{"formula": "Ag3AsO4", "sg": "P-43n", "case": "Ti substituting for As, 1 in 4", "xc": "DFT (PBEsol)", "density of states within about 0.4 eV of the Fermi energy [states/eV per atom]": 0.396}
{"formula": "Ta4TiRu7", "sg": "P3m1", "xc": "MS0", "remark": "doubtful: it includes the strain energy of another functional's geometry", "ΔH_f [eV per atom]": -0.17}
{"formula": "Ag5PdAl", "sg": "P1", "xc": "EAM (force field)", "incompressibility [GPa]": 109}
{"formula": "HfGeSi2O8", "sg": "Immm", "case": "v_{O}⁰ (next to 2 Si), 36-atom cell, from the pure elements", "xc": "DFT (r2SCAN)", "defect formation enthalpy ΔH_f [eV]": 6.44}
{"formula": "Cr4Fe8AlGa3", "sg": "P-43m", "xc": "DFT (r2SCAN)", "ΔH_f [eV per atom]": 0.06}
{"formula": "AlB2-type ZrB2", "sg": "P6/mmm", "case": "La_{Zr}, 1 in 8", "xc": "DFT (PBEsol)", "density of states within about 0.4 eV of the Fermi energy [states/eV per atom]": 0.127}
{"formula": "Ni4Ga3Ge", "sg": "R3", "case": "N_{i}⁰, 32-atom cell, from the pure elements", "xc": "r²SCAN-L", "remark": "doubtful: it includes the strain energy of another functional's geometry", "defect formation enthalpy ΔH_f [eV]": 2.93}
{"formula": "Sr5Mg", "case": "thin film exposing the (10-10) face, about 12 Å thick ({11-20} on the underlying hexagonal axes), with Ba for the outermost Sr", "xc": "v2-sregTM", "work function [eV]": 2.51}
{"formula": "Sr2Ni4GeSi", "sg": "P-3m1", "case": "(10-10) slab, 7.0 Å film", "xc": "WC", "remark": "doubtful: it includes the strain energy of another functional's geometry", "γ_surf [J m⁻²]": 1.76}
{"formula": "stannite-type Cu2ZnGeTe4", "case": "Sn_{Cu}, 1 in 8", "xc": "DFT (PBEsol)", "remark": "doubtful", "substitution energy [eV]": 1.27}
{"formula": "In5Ga2Te5Se2", "sg": "P1", "case": "neutral In vacancy (site 2 of 5), 42-atom cell, from the pure elements", "xc": "DFT (LDA)", "remark": "doubtful: it includes the strain energy of another functional's geometry", "defect formation enthalpy ΔH_f [eV]": 0.36}
{"formula": "Cd3Zn4Te7", "sg": "R3m", "case": "v_{Te}⁰ (site 6 of 7), 42-atom cell, from the pure elements", "xc": "DFT (r2SCAN)", "defect formation enthalpy ΔH_f [eV]": 2.66}